Simulation summary

gas-phase dissociative electron attachment e⁻ + TeMeBr → TeMe⁻ + Br by r2SCAN-D4//ωB97X-D3(BJ) (remark: not checked against measurements) => thermochemical threshold energy at 0 K 0.59 eV
the gas-phase dissociative electron attachment e⁻ + PCl2(NEtMe) → PCl(NEtMe)⁻ + Cl by CCSD(T)//ωB97X-D3(BJ) (remark: not checked against measurements) => thermochemical threshold energy at 0 K 2.19 eV